Calculated properties

## ZrCu2Si2 in I4/mmm
DFT (r2SCAN) results
formation energy from the elements: -0.50 eV per atom